[r²SCAN shifted to the HSE06 gap] RbTlCaF4 (I4mm): refractive index at 589 nm (across c) = 1.63, refractive index at 589 nm (along c) = 1.62
[r²SCAN+U shifted to the HSE06 gap] Rb7DyFe6O2(PO4)8 (P-1): refractive index at 589 nm (at 45° from b) = 1.71, refractive index at 589 nm (at 58° from b) = 1.73, refractive index at 589 nm (at 48° from c) = 1.76